Sb<sub>C</sub> in diamond (carbon) was studied in HSE, where its nearest-neighbour Sb–C distance, charge state +1 equals 1.86 angstrom, its off-centre displacement of the Sb atom at charge +1 equals 0.01 angstrom, its nearest-neighbour Sb–C distance, charge state 0 equals 1.87 angstrom and its off-centre displacement of the Sb atom at charge 0 equals 0.00 angstrom.